Simulation summary

Formula  Space group  Case  Theory  Remark  Result  measured
HfWNb2Si4  Pmmm  at 20 GPa  WC  -  density of states within about 0.2 eV of the Fermi level 0.473 states/eV per atom  -
Pd2GeIn  C222  at 5 GPa  PBEsol  -  density of states within about 0.2 eV of the Fermi level 0.467 states/eV per atom; mean Fermi velocity 5.968 10⁵ m/s  -
WNbSe4  P-6m2  -  rev-vdW-DF2  -  density of states within about 0.2 eV of the Fermi level 0.468 states/eV per atom  -
TiRuSb  F-43m  in the unit cell of TiNiSb  LDA  -  density of states within about 0.2 eV of the Fermi level 1.331 states/eV per atom; mean Fermi velocity 2.546 10⁵ m/s  -
FePd3  P4/mmm  -  revPBE  not the ground state  density of states within about 0.2 eV of the Fermi level 0.746 states/eV per atom; mean Fermi velocity 4.731 10⁵ m/s; spin polarisation near the Fermi level -40.87 %; largest spin moment on one atom 3.022 μB  FePd3 (Cu3Au type, Pm-3m): ordered moment = 2.7 μB (for Fe)
PdNiGeSi  Pm  +2.4% [100] uniaxial strain, lateral dimensions fixed  r2SCAN  -  density of states within about 0.2 eV of the Fermi level 0.297 states/eV per atom  -
rock-salt TaC  Fm-3m  -  LDA  -  density of states within about 0.2 eV of the Fermi level 0.310 states/eV per atom; mean Fermi velocity 9.662 10⁵ m/s  -
NiPd  P-3m1  -1.5% uniaxial deformation along [11-20]  PBE  -  density of states within about 0.2 eV of the Fermi level 1.669 states/eV per atom; spin polarisation near the Fermi level -57.46 %; largest spin moment on one atom 0.758 μB; energy relative to the unstrained cell 1.834 meV/atom; uniaxial stress, positive in tension -3.093 GPa  -
WTaCo6  P-6m2  -  WC  -  density of states within about 0.2 eV of the Fermi level 0.993 states/eV per atom; largest spin moment on one atom 0.000 μB  -
WMoN2  Imm2  -0.8% biaxial strain in the (010) plane  AM05  -  density of states within about 0.2 eV of the Fermi level 0.437 states/eV per atom  -
ZrTaTi2Si4  Pmmm  -  r2SCAN  -  density of states within about 0.2 eV of the Fermi level 0.505 states/eV per atom  -
Ti3Bi  P63/mmc  -  AM05  -  density of states within about 0.2 eV of the Fermi level 1.592 states/eV per atom  -
WPtS4  P2/m  -  optB88-vdW  -  density of states within about 0.2 eV of the Fermi level 0.469 states/eV per atom  -
K2MoCl6  Fm-3m  -  PBEsol  -  density of states within about 0.2 eV of the Fermi level 0.542 states/eV per atom; spin polarisation near the Fermi level 100 %  -
Hf2CAl  Imm2  -  WC  -  density of states within about 0.2 eV of the Fermi level 0.589 states/eV per atom; mean Fermi velocity 2.945 10⁵ m/s  -
ZrHf2C2Si  P3m1  -3.6% biaxial strain in the (0001) plane  r2SCAN  -  density of states within about 0.2 eV of the Fermi level 0.244 states/eV per atom  -
HfGeSi  Fdd2  -  PBEsol  -  density of states within about 0.2 eV of the Fermi level 0.304 states/eV per atom  -
Ca2Pd3Ge  R-3m  -  PBE  -  density of states within about 0.2 eV of the Fermi level 0.313 states/eV per atom  -
Fe2CoNi  P2/m  -  PBE  -  density of states within about 0.2 eV of the Fermi level 0.976 states/eV per atom; mean Fermi velocity 2.687 10⁵ m/s; spin polarisation near the Fermi level -36.60 %; largest spin moment on one atom 2.437 μB  -
LaGe2TaO6  P4/mmm  -  PBEsol  -  density of states within about 0.2 eV of the Fermi level 0.297 states/eV per atom  -
TaNbRu2Co2  Imm2  -1.5% uniaxial deformation along [010]  r2SCAN  -  density of states within about 0.2 eV of the Fermi level 1.292 states/eV per atom; energy relative to the unstrained cell 2.779 meV/atom; uniaxial stress, positive in tension -4.220 GPa  -
WCoCuAl  P4mm  +2% [100] uniaxial strain, lateral dimensions fixed  r2SCAN  -  density of states within about 0.2 eV of the Fermi level 0.512 states/eV per atom; mean Fermi velocity 3.941 10⁵ m/s; energy relative to the unstrained cell 5.104 meV/atom; uniaxial stress, positive in tension 6.431 GPa  -
Nb5CN4  R-3m  -  PBEsol  -  density of states within about 0.2 eV of the Fermi level 0.484 states/eV per atom  -
alpha-zirconium monosilicide  Pnma  -  optB88-vdW  -  density of states within about 0.2 eV of the Fermi level 0.269 states/eV per atom  -